First-principles data

formula, space group, case, theory, result
MnFeNi6, P4/mmm, "neutral Ni vacancy defect (next to 4 Mn and 8 Ni), 32-atom cell", r2SCAN meta-GGA, average DOS within approximately ±0.4 eV of the Fermi level 0.538 states/eV per atom; spin polarization ratio near the Fermi energy -42.46 %; net spin magnetic moment per cell 41.78 μ_B; largest local magnetic moment (spin contribution) 3.665 μ_B
(101)-oriented Ta5Pd surface, P4/mmm, 12.4 Å film, EAM (force field), surface formation energy 2.24 J/m^2
Cs3RbAg2PAs, Pm, -, MACE-MPA-0 (machine-learned potential), "arithmetic mean of the Voigt and Reuss shear moduli 7.37 GPa; Young's modulus (Voigt–Reuss–Hill average) 19.37 GPa; maximum phonon frequency at Γ (simulation cell) 283.3 cm^-1; mixing energy relative to Cs4Ag2PAs and Rb4Ag2PAs in the Amm2 structure 1.265 meV atom⁻¹; ν_VRH 0.314; speed of sound (longitudinal, polycrystalline) 2.409 km s⁻¹"
Nb3W3Mo2, Immm, -, r2SCAN meta-GGA, calculated VBM–CBM gap 0.00 eV
(100)-oriented TiCo2Al2 surface, I4mm, 11.2 Å film, SOGGA, magnetic moment 0.29 μB per atom
Cu7Sn, Fm-3m, "Sb-on-Sn substitution, 1 in 4", PET-MAD-S 1.6 (machine-learned potential), ΔE_sub 0.22 eV
NbSn3S8, P2/m, -, rVV10, average volume per atom 23.2 Å³ per atom
BeHg4Te5, Cm, -, HSE06 hybrid DFT, average volume per atom 32.3 Å³ per atom